Calculated properties

CaEuU2O8 (R-3m) by r²SCAN -> d_NN(U–O) 1.97 Å, d_NN(Ca–O) 2.43 Å, d_NN(Eu–O) 2.44 Å
Ba2MgPt2 (Ibam) by r²SCAN -> d_NN(Mg–Pt) 2.69 Å, d_NN(Ba–Pt) 3.09 Å
ordered Cs1.5Na0.5AgP (Pm) by r²SCAN+rVV10 -> d_NN(Ag–P) 2.42 Å, d_NN(Na–P) 3.04 Å, d_NN(Cs–P) 3.47 Å, d_NN(Cs–Na) 3.63 Å
Rb5KH6 (C2/m) by r²SCAN+rVV10 -> d_NN(K–H) 2.87 Å, d_NN(Rb–H) 2.94 Å
AuInSe2 (P-421m) by r²SCAN+rVV10 -> d_NN(Au–Se) 2.42 Å, d_NN(In–Se) 2.65 Å
K2MnSb2Se6 (C2/m) by r²SCAN+rVV10 -> d_NN(Mn–Se) 2.51 Å, d_NN(Sb–Se) 2.79 Å, d_NN(K–Se) 3.27 Å
Na4CeY3Se8 (R-3m) by r²SCAN+rVV10 -> d_NN(Y–Se) 2.87 Å, d_NN(Ce–Se) 2.95 Å, d_NN(Na–Se) 2.96 Å
La4SbSe2S (Imma) by r²SCAN+rVV10 -> d_NN(La–S) 3.01 Å, d_NN(La–Se) 3.02 Å, d_NN(La–Sb) 3.14 Å
MoPd6Al (P4/mmm) by r²SCAN -> d_NN(Mo–Pd) 2.75 Å, d_NN(Pd–Al) 2.75 Å, shortest Pd–Pd distance 2.75 Å
RbAmO2 (R-3m) by r²SCAN -> d_NN(Am–O) 2.39 Å, d_NN(Rb–O) 2.96 Å
MoCr3Rh4 (I4/mmm) by r²SCAN -> d_NN(Cr–Rh) 2.67 Å, d_NN(Mo–Rh) 2.67 Å
CsNa2BiCl6 (R3) by r²SCAN+rVV10 -> d_NN(Bi–Cl) 2.69 Å, d_NN(Na–Cl) 2.73 Å, d_NN(Cs–Cl) 3.34 Å
RbBeAs (C2/m) by r²SCAN+rVV10 -> d_NN(Be–As) 2.21 Å, d_NN(Rb–Be) 3.33 Å
La4Ge2C (Cmce) by r²SCAN -> d_NN(La–C) 2.59 Å, d_NN(La–Ge) 3.01 Å
LaBiScO2 (Cmcm) by r²SCAN -> d_NN(Sc–O) 2.07 Å, d_NN(La–O) 2.39 Å, d_NN(La–Bi) 3.45 Å
UCrB4 (Pbam) by r²SCAN -> shortest B–B distance 1.72 Å, d_NN(Cr–B) 2.26 Å, d_NN(U–B) 2.61 Å
CaPt4Ge12 (Im-3) by r²SCAN -> d_NN(Pt–Ge) 2.50 Å, d_NN(Ca–Ge) 3.32 Å
CuAuGa2O4 (P-6m2) by r²SCAN -> d_NN(Cu–O) 1.85 Å, d_NN(Ga–O) 1.99 Å, d_NN(Au–O) 2.10 Å
HfTiCu3 (P4/nmm) by r²SCAN -> shortest Cu–Cu distance 2.55 Å, d_NN(Ti–Cu) 2.63 Å, d_NN(Hf–Cu) 2.72 Å
HoMnO3 (P63cm) by r²SCAN+U -> d_NN(Mn–O) 1.87 Å, d_NN(Ho–O) 2.26 Å
MnCo3Sb12 (R-3) by r²SCAN -> d_NN(Co–Sb) 2.52 Å, d_NN(Mn–Sb) 2.64 Å
SrRhPdBi2 (P21/m) by r²SCAN+rVV10 -> d_NN(Rh–Bi) 2.69 Å, d_NN(Pd–Bi) 2.71 Å, d_NN(Sr–Rh) 3.23 Å
Mo2Pd8Cu (C2/m) by r²SCAN -> shortest Mo–Mo distance 2.65 Å, d_NN(Mo–Pd) 2.69 Å, d_NN(Pd–Cu) 2.72 Å, shortest Pd–Pd distance 2.72 Å
NaTl2CuTe2 (Ibam) by r²SCAN+rVV10 -> d_NN(Cu–Te) 2.70 Å, d_NN(Na–Te) 3.06 Å, d_NN(Tl–Te) 3.29 Å
C11H15ClN2O3S (P-1) by r²SCAN+rVV10 -> d_NN(H–N) 1.02 Å, d_NN(C–H) 1.08 Å, d_NN(C–O) 1.23 Å, d_NN(C–N) 1.36 Å, shortest C–C distance 1.38 Å, d_NN(O–S) 1.45 Å
WAlGe (F222) by r²SCAN -> d_NN(Al–Ge) 2.59 Å, d_NN(W–Al) 2.62 Å, d_NN(W–Ge) 2.63 Å
FrPtTl (C2/m) by r²SCAN -> shortest Pt–Pt distance 2.61 Å, d_NN(Pt–Tl) 2.81 Å, d_NN(Fr–Pt) 3.58 Å
La3CuGa2 (Pnma) by r²SCAN -> d_NN(Cu–Ga) 2.67 Å, d_NN(La–Cu) 3.06 Å
CsICl2 (R-3m) by r²SCAN+rVV10 -> d_NN(I–Cl) 2.55 Å, d_NN(Cs–Cl) 3.58 Å
Sr3HfTi2O9 (P-3m1) by r²SCAN -> d_NN(Ti–O) 1.94 Å, d_NN(Hf–O) 2.05 Å, d_NN(Sr–O) 2.76 Å
Rb5Pu2F12 (C2/m) by r²SCAN+U -> d_NN(Pu–F) 2.26 Å, d_NN(Rb–F) 2.73 Å
Y6Au5Ga (Immm) by r²SCAN -> d_NN(Y–Au) 3.05 Å, d_NN(Y–Ga) 3.12 Å